Formula; Method; Surface energy [J/m2]
(103)-oriented defect chalcopyrite CdGa2S4 surface; r2SCAN+rVV10; 0.8